Computed values

Task: estimate the DD-r2SCAN result for a Cl interstitial adjacent to Sb at a substitutional site in diamond cubic elemental silicon (total magnetic moment 0 μB for q = +2 and 1 μB for q = +1) (remark: one charge is never the lowest (negative U); the pair isn't bound at some charges; from an extrapolated curve; such values missed their lab check).
Answer: relaxation energy (charge +1, from the geometry of charge +2) 0.14 eV and Huang Rhys factor (charge +1, from the geometry of charge +2) 8.4

Task: estimate the HISS result for Ta on Hf's site in HfO2 (Pca21) (net spin 1 μB at charge -4 and 0 μB at charge -5) (remark: an unsure charge correction; such values missed their lab check).
Answer: relaxation energy (charge -4, from the geometry of charge -5) 0.83 eV, Huang Rhys factor (charge -4, from the geometry of charge -5) 25, effective phonon energy (charge -4, along the -4/-5 configuration coordinate) 24 meV, relaxation energy (charge -5, from the geometry of charge -4) 0.80 eV, Huang Rhys factor (charge -5, from the geometry of charge -4) 23 and effective phonon energy (charge -5, along the -4/-5 configuration coordinate) 26 meV

Task: estimate the r²SCAN result for a vacant N site adjacent to Si-site Ge in beta-trisilicon tetranitride (nitrogen site having 3 silicon neighbours, mean distance 1.74 Å, excess of spin-up over spin-down worth 1 μB at charge -2 and 0 μB at charge -3, charge -3 relaxed to a metastable form) (remark: such values missed their lab check).
Answer: relaxation energy (charge -2, from the geometry of charge -3) 1.04 eV, Huang Rhys factor (charge -2, from the geometry of charge -3) 26, effective phonon energy (charge -2, along the -2/-3 configuration coordinate) 34 meV, relaxation energy (charge -3, from the geometry of charge -2) 0.93 eV, Huang Rhys factor (charge -3, from the geometry of charge -2) 26 and effective phonon energy (charge -3, along the -2/-3 configuration coordinate) 30 meV

Task: estimate the HSE06 result for a vacant Si site in low quartz (silicon(IV) oxide) (total magnetic moment 1 μB for q = -3 and 0 μB for q = -4, metastable configuration at q = -4) (remark: an unsure charge correction; such values missed their lab check).
Answer: relaxation energy (charge -3, from the geometry of charge -4) 1.24 eV and relaxation energy (charge -4, from the geometry of charge -3) 1.89 eV

Task: estimate the r²SCAN result for Ga-site Ca in alpha-gallium mononitride (total magnetic moment 1 μB for q = 0 and 0 μB for q = -1) (remark: from an extrapolated curve; such values missed their lab check).
Answer: relaxation energy (charge 0, from the geometry of charge -1) 0.18 eV and Huang Rhys factor (charge 0, from the geometry of charge -1) 3.2

Task: estimate the HISS result for a vacant Si site adjacent to Si-site B in 4H-carborundum (hexagonal–hexagonal Si site pair, spin magnetic moment 3 μB at charge -2 and 2 μB at charge -3, in a higher-lying local minimum at charge -3) (remark: the spin is unsure; the pair isn't bound at some charges; such values missed their lab check).
Answer: relaxation energy (charge -2, from the geometry of charge -3) 0.40 eV, Huang Rhys factor (charge -2, from the geometry of charge -3) 5.6, effective phonon energy (charge -2, along the -2/-3 configuration coordinate) 63 meV, relaxation energy (charge -3, from the geometry of charge -2) 0.42 eV, Huang Rhys factor (charge -3, from the geometry of charge -2) 5.5 and effective phonon energy (charge -3, along the -2/-3 configuration coordinate) 68 meV